{"formula": "CHOH adsorbed on the Rh(211) surface", "xc": "r2SCAN+rVV10//rev-vdW-DF2", "remark": "the same calculation in rev-vdW-DF2 missed its lab check; some starts fell apart, so it may be short-lived; the slab's lower magnetic state isn't used", "formation energy (against CH4(g), H2O(g) and H2(g)) [eV]": 0.80}
{"formula": "nickel monoaluminide", "sg": "Pm-3m, No. 221", "case": "point defect Nb_Ni", "xc": "r2SCAN + defect scattering theory", "remark": "not checked against measurements", "residual resistivity in the dilute limit [μΩ cm per at.%]": 19.7}
{"formula": "OH-terminated amorphous HfO2 (6.7 OH nm⁻²)", "case": "reaction Hf(NMe2)4 → HfC8H24N4(H)* (in which the surface's O-H bond parts, with what it took from the surface in brackets; Hf(NMe2)4 = tetrakis(dimethylamido)hafnium) at a full inhibitor layer of trimethoxy(propyl)silane (bound by Si(nPr)(OMe)3 + H* → SiC5H13O2* + CH4O; 2.5 per nm²), in-plane cell area 1.19 nm²", "xc": "optB88-vdW//r2SCAN+rVV10", "remark": "not checked against measurements; an unconfirmed saddle; one patch of a glass that a learned potential made", "transition-state energy (relative to the separated reactants) [eV]": 0.25, "activation barrier (from the adsorbed state) [eV]": 1.17, "shift of the transition-state energy by the inhibitor (inhibited less uninhibited surface, each at its best site) [eV]": 2.53}
{"formula": "aqueous cleavage of the Si-O bond of SiH-O at a corner of the cage Si4O6, whose other corners bear H (a cluster model of hydrogen silsesquioxane) by F⁻", "case": "3 added explicit waters, c(etchant) = 1 mol/L, along the associative path", "xc": "PBE0-D3(BJ)/SMD//B3LYP-D4", "remark": "this method missed its lab check; no saddle was found, so a constrained structure stands in for it; in ωB97M-V/SMD it lies below a neighboring minimum, so is no barrier from that side", "Gibbs energy of the first transition state relative to the separated reactants (Si-F forms, 25 °C) [kJ/mol]": 39.8}
{"formula": "the gas-phase reaction Si(CH3)3(OC(CH3)(CHC(CH3)(O))) → Si(CH2)(CH3)(OC(CH3)(CHC(CH3)(O))) + CH4", "xc": "transition-state theory on PBE0-D3(BJ) with Lindemann falloff", "remark": "the same calculation in ωB97M-V missed its lab check on main-group rates", "log10 of the rate constant in s⁻¹ (300 °C, in 100 Pa of N2)": -15.0}
{"formula": "e + SiCl2I → I + SiCl2+ + 2e (dissociative ionization, gas phase)", "xc": "PBE0-D3(BJ)//ωB97X-D3(BJ)", "remark": "not checked against measurements", "thermochemical threshold energy at 0 K [eV]": 11.08}
{"formula": "Al7 Ga1 N8", "sg": "Cm, No. 8", "case": "point defect Ni_Al, ordered compound, not a random alloy, Wyckoff site 2a, 4 × N at d_avg = 1.90 Å", "xc": "r2SCAN with HSE06 band edges", "remark": "a charge may not be stable; this method missed its lab check", "highest stable charge [e]": 2}
{"formula": "gas-phase reaction Sn(OiPr)4 + H2S → Sn(OiPr)3(SH) + iPrOH", "xc": "transition-state theory on ωB97M(2)//PBE0-D3(BJ)", "remark": "not checked against measurements; the barrier from the reactants' complex may be much higher", "log10 of the rate per molecule in s⁻¹ under 100 Pa of the co-reactant (200 °C)": 2.0, "log10 of the rate per molecule in s⁻¹ under 100 Pa of the co-reactant (300 °C)": 2.1, "log10 of the rate per molecule in s⁻¹ under 100 Pa of the co-reactant (400 °C)": 2.3}
{"formula": "gallium(III) phosphide", "case": "point defect W_i", "xc": "DD-RSH-CAM", "remark": "a lower state may be missing; spin-orbit coupling matters here, and is left out; less sure for a partly filled d or f shell; this method missed its lab check", "transition level above valence band (+2/+1) [eV]": 0.63, "transition level below conduction band (+2/+1) [eV]": 1.68, "transition level above valence band (+1/0) [eV]": 1.14, "transition level below conduction band (+1/0) [eV]": 1.17}
{"formula": "otherwise H-covered Si(001)-2×1", "case": "band of the twist of SiH2 bonded to two Si (mixed with the rock of SiH3 bonded to Si; wag of SiH2 bonded to two Si; one mode per cell) at the reacting site after the step Si2H6(g) → Si2H5* + H* (at the two atoms of one dimer (bare Si and bare Si)), 2.4 nm² cell", "xc": "r2SCAN+rVV10", "remark": "not checked against measurements; this method's intensities are noisy on Si and Ge, and weak ones by twofold or more; the product may have lower forms", "infrared intensity (per cell, field normal to the surface) [km/mol]": 4.7}
{"formula": "aluminum nitride", "case": "point defect As_N, BTE-RTA at 300 K, neutral defect density of 1e20 cm^-3", "xc": "PBEsol (partly with r2SCAN force constants) + T-matrix and Boltzmann transport", "remark": "the same calculation in r2SCAN missed its lab check", "phonon frequency (below which 50% of the heat is carried) [THz]": 5.3, "phonon mean free path (below which 50% of the heat is carried) [nm]": 110}
{"formula": "elemental silver", "sg": "Fm-3m, No. 225", "case": "freestanding nanowire (growth direction [110], diameter 2.04 nm), 55 atoms per unit cell", "xc": "PBEsol on rescaled r2SCAN geometries", "density of states at the Fermi level [states/(eV atom)]": 0.278}
{"formula": "gaseous GaF3(NCMe)", "case": "name: (acetonitrile)trifluorogallium", "xc": "ωB97X-D3(BJ)", "Hirshfeld charge on the Ga atom [e]": 0.64, "Hirshfeld charge on each F atom [e]": -0.32, "Hirshfeld charge on the acetonitrile ligand [e]": 0.33}
{"formula": "amorphous SiO2 with 4.1 OH per nm²", "case": "reaction [CHO2]* + HfCp(NMe2)3 → NMe2* + [CHO2]Hf(C5H5)(NMe2)2 (HfCp(NMe2)3 = (cyclopentadienyl)tris(dimethylamido)hafnium) at a full inhibitor layer of HCOOH (bound by HCOOH + OH* → CHO2* + H2O; 4.1 per nm²), 1.45 nm² cell, gas at 10 Pa", "xc": "transition-state theory on ωB97M-V//r2SCAN+rVV10", "remark": "not checked against measurements; one patch of a glass that a learned potential made; the slab has a lower form; with estimated vibrations", "Arrhenius activation energy of the reaction from the adsorbed state (250 °C) [eV]": 1.28, "log10 of the rate constant of the reaction from the adsorbed state in s⁻¹ (250 °C)": -3.0, "log10 of the reverse rate constant in s⁻¹ (250 °C)": 3.0, "log10 of the reaction probability per collision (250 °C)": -16.3}
{"formula": "Ru(0001) surface covered by disordered RuO2 with 3.8 OH/nm² (Ru native-oxide model)", "case": "reaction O-H* + SiMe3(NMe2) → O-SiMe3* + HNMe2 (SiMe3(NMe2) = (dimethylamino)trimethylsilane), in-plane cell area 1.57 nm², pressure of the gas 10 Pa", "xc": "transition-state theory on optB88-vdW//r2SCAN+rVV10", "remark": "not checked against measurements; its electronic state is in doubt; one patch of a glass that a learned potential made; other bonds change too; with estimated vibrations", "Arrhenius activation energy of desorption of the gaseous product (250 °C) [eV]": 1.35, "log10 of the rate constant of desorption of the gaseous product in s⁻¹ (250 °C)": 5.4}
{"formula": "C bulk diffusion in W (bcc)", "xc": "RPBE", "remark": "the same calculation in r2SCAN missed its lab check", "activation energy including any defect formation [eV]": 1.48}
{"formula": "co-substituted orthorhombic HfO2 (space group Pbcn, No. 60) with cation-site occupancies of 6.25% La and 6.25% Al and 3.12% of the O sublattice unoccupied to balance the charge", "case": "stress-free, Hf28La2Al2O62 SQS supercell, one configuration", "xc": "HSE06 on r2SCAN+rVV10 geometries", "remark": "not checked against measurements", "calculated band gap (counting any defect levels) [eV]": 5.66}
{"formula": "Ca5Pb3", "sg": "P63/mcm", "case": "r2SCAN structure", "xc": "LAK + Boltzmann transport with a constant mean free path", "remark": "not checked against measurements", "transverse orbital magnetoresistance Δρ/ρ (averaged over three axes, with field times mean free path at 100 T nm) [%]": 2.9, "transverse orbital magnetoresistance Δρ/ρ (averaged over three axes, with field times mean free path at 1000 T nm) [%]": 60, "longitudinal orbital magnetoresistance Δρ/ρ (averaged over three axes, with field times mean free path at 100 T nm) [%]": 1.1, "longitudinal orbital magnetoresistance Δρ/ρ (averaged over three axes, with field times mean free path at 1000 T nm) [%]": 15}
{"formula": "metathesis reaction InCl3 + Si2H6 → InHCl2 + SiH3SiH2Cl in the gas phase", "xc": "ωB97M-V//ωB97X-D3(BJ)", "remark": "not checked against measurements", "activation enthalpy at 298 K (from separated reactants, singlet path) [kJ/mol]": 65.9}
{"formula": "amorphous indium zinc oxide with an atomic In:Zn ratio of 5:1", "case": "O atom (bonded to 4 In; to 3 In without the defect; 2.56 Å from the defect) at an O vacancy holding two H (charge 0; as two H on metals; the missing O was bonded to 3 In; nearest metals In at 2.0 Å, In at 2.1 Å, In at 2.3 Å, In at 2.8 Å and In at 3.3 Å)", "xc": "DFT-r2SCAN", "remark": "such values missed their lab check; a learned potential made the glass", "quadrupole coupling C_Q of ¹⁷O [MHz]": 2.85, "field-gradient asymmetry η": 0.35}
{"formula": "hydrogen transfer step MeC(NiPr)2* + NH3* → MeC(NiPr)(NHiPr)* + NH2* on Co(0001)", "case": "HiPr-amd: N,N'-diisopropylacetamidine, iPr-amd: N,N'-diisopropylacetamidinate", "xc": "rev-vdW-DF2", "N-H distance in the transition state (breaking bond) [Å]": 1.42, "N-H distance in the transition state (forming bond) [Å]": 1.20, "magnitude of the transition state's imaginary frequency (rigid slab) [cm-1]": 773, "net Bader charge on the adsorbate in the transition state [e]": -0.63, "zero-point correction to the forward barrier [eV]": -0.16}
{"formula": "gas-phase reaction RuCp2 + C6H5OH → Ru(OC6H5)Cp + CpH", "case": "second reactant: a molecular model of a phenolic hydroxyl; surface modeled: an oxidised carbon mask, or a resist", "xc": "ωB97M-V//ωB97X-D3(BJ)", "Eckart tunneling factor at the highest transition state (100 °C)": 1, "Eckart tunneling factor at the highest transition state (200 °C)": 1, "Eckart tunneling factor at the highest transition state (300 °C)": 1, "Eckart tunneling factor at the highest transition state (400 °C)": 1}
{"formula": "ferroelectric orthorhombic zirconium dioxide", "case": "point defect Mg_i", "xc": "DD-RSH-CAM", "remark": "this charge state isn't settled", "distance from the Mg atom to its nearest neighbour, O (charge -2) [Å]": 1.92}
{"formula": "otherwise H-passivated Si(001)-2×1 surface", "case": "reaction B2H6(g) → BH3* + BH3(g) (dissociative adsorption; one BH3 stays on the C atom) at the two atoms of one dimer (bare Si and bare C), in-plane supercell area 2.36 nm²", "xc": "HSE06-D3(BJ)//r2SCAN+rVV10", "remark": "r2SCAN+rVV10 missed its lab check on barriers; the saddle covers only part of the step", "activation barrier (from the adsorbed state) [eV]": 0.07, "transition-state energy (relative to the separated reactants) [eV]": -0.26, "overall barrier (largest rise from any state to a later one, desorption included) [eV]": 0.64}
{"formula": "gas-phase dissociative ionization e⁻ + RuMe3 → RuMe2 + CH3⁺ + 2 e⁻", "xc": "r2SCAN-D4//ωB97X-D3(BJ)", "remark": "not checked against measurements", "thermochemical threshold energy at 0 K [eV]": 12.59}
{"formula": "Al3Sc", "sg": "Pm-3m", "case": "dissolved La, rich limits set by the pure elements or spontaneous vacancies, ignoring other compounds", "xc": "RPBE on r2SCAN geometries", "remark": "the same calculation in r2SCAN missed its lab check", "equilibrium activation energy of diffusion by Al vacancies, from its most stable site (Al-rich) [eV]": 5.44, "equilibrium activation energy of diffusion by Al vacancies, from its most stable site (Sc-rich) [eV]": 2.52}
{"formula": "dissociation of SiClF* into SiCl* and F* on Si-terminated hexagonal MoSi2(10-11)", "xc": "r2SCAN+rVV10//rev-vdW-DF2", "remark": "the same calculation in rev-vdW-DF2 missed its lab check", "activation barrier from the adsorbed reactant [eV]": 0.37}
{"formula": "(21-31) twin interface in AlB2-type TiB2", "xc": "r2SCAN + Landauer transport", "remark": "this method missed its lab check on pure metals' clean boundaries", "specific resistance [fΩ m²]": 4.49, "mean electron reflection probability [%]": 60.8, "Landauer conductance per area [×10¹⁵ S/m²]": 0.1355}
{"formula": "amorphous InGaZnO4 with a surface OH density of 6.9 nm⁻²", "xc": "HSE06 ΔSCF on r2SCAN+rVV10 geometries", "remark": "its lab check passed, but had no case like this; one small patch, and a learned potential made the glass; the surface is metastable, as it has a lower form; its calibration, in a metal, may not carry over", "core-level In 3d5/2 binding energy (interior line, about 5 Å deep, from the vacuum level, calibrated to one measured line) [eV]": 449.05, "core-level Ga 2p3/2 binding energy (interior line, about 5 Å deep, from the vacuum level, calibrated to one measured line) [eV]": 1121.84, "core-level Zn 2p3/2 binding energy (interior line, about 5 Å deep, from the vacuum level, calibrated to one measured line) [eV]": 1025.97}
{"formula": "Ta((CH3)3CN)(CH3NCH2)(N(CH3)2)2 adsorbed on Al-terminated Al3Ta(110)", "xc": "rev-vdW-DF2", "net Bader charge on the adsorbate [e]": -2.06, "work function change on adsorption (one adsorbate per 1.86 nm²) [eV]": -0.62, "highest harmonic wavenumber of the adsorbate [cm-1]": 3085}
{"formula": "amorphous indium gallium oxide with an atomic In:Ga ratio of 3:1", "case": "O atom (neighbours Ga at 1.98 Å (which has 4 O), In at 2.18 Å (5 O), In at 2.27 Å (4 O), In at 2.53 Å (6 O); 2.58 Å from the defect) at an O vacancy holding one H (charge +1; as H on metal; the missing O was bonded to 1 In and 2 Ga; nearest metals Ga at 2.1 Å, In at 2.3 Å, Ga at 2.7 Å, Ga at 3.3 Å and In at 3.5 Å)", "xc": "HSE06 on r2SCAN geometries", "remark": "such values missed their lab check; a learned potential made the glass; the sign means little, as η is near 1", "quadrupole coupling C_Q of ¹⁷O [MHz]": 2.37, "field-gradient asymmetry η": 0.97}
{"formula": "bare TiN film surface, (100) orientation", "case": "reaction Hf(NEtMe)4 → Hf(NEtMe)3* + NEtMe* (dissociative adsorption), in-plane supercell area 1.16 nm²", "xc": "r2SCAN+rVV10", "remark": "crowded by its periodic images", "Hf-N distance at the transition state (a bond that the reaction breaks) [Å]": 3.50, "lower bound on the transition state's imaginary frequency [cm-1]": 145}